Simulation summary

Within PBEsol+DMFT, a (110) slab of Fe₄Ge (I4/m, No. 87) (8.7-Å-thick slab) is found to have a largest lasting moment of a d shell in the paramagnet of 2.366 μB and a largest instantaneous moment of a d shell of 2.641 μB.
Within rev-vdW-DF2, TaMo₂WS₈ (Imm2, No. 44) is found to have a volume of 18 Å³ per atom.
Cd substituting for Hg (site 2 of 2) in Hg2Mo2O7 (P-1) (1 in 8) was studied in rMS-RPBEl, where its computed widest gap near the Fermi level equals 2.273 eV and its computed gap between filled and empty levels equals 2.273 eV.
A neutral N vacancy (next to 2 Al) in InAl2N3 (Imm2) (54-atom cell) was studied in r²SCAN+D4, where its net spin moment of the cell equals 1 μB and its largest spin moment on one atom equals 0.048 μB.